compound  symmetry  case  functional  remark  electron effective mass [m0]
Al1 B1 Ga1 P3  C2221, #20  -  PW91  -  0.34
La2 Lu2 O9 Y2  P3m1, #156  -  DFT-r2SCAN  -  1.95
Ag1 Rb5 Te3  P-62m, #189  -  DFT (LDA)  -  0.21
ordered Mg0.25Zn0.75O  Cc, #9  (001) in-plane biaxial strain of -1%  DFT-r2SCAN  -  0.25
ScInN2  Pmn21  +2.4% uniaxial strain along [001], other dimensions held  r2SCAN+D3(BJ)  -  0.34
Ca2 F6 K1 Rb1  Fm-3m, #225  -  DFT-PBE  -  0.54
Nb1 O5 Ta1  I4mm, #107  -  DFT-PBEsol  -  0.38
In1 P1 S3  C2/m, #12  in the AgPS3 lattice  DFT-PBE  -  1.29
Al3 In1 N5 Y1  Imm2, #44  in the YSc3InN5 lattice  DFT-PBE  -  0.09
Se2 Si1  I-42d, #122  -  DFT-PBEsol  -  0.51
Hf1 O6 Sr2 Zr1  I4/m, #87  -  PW91  -  0.65
Ba2HfPbO6  P4/mmm  +1% biaxial strain in the (001) plane  DFT-PBE  doubtful: the gap is so narrow that the bands may be inverted  0.16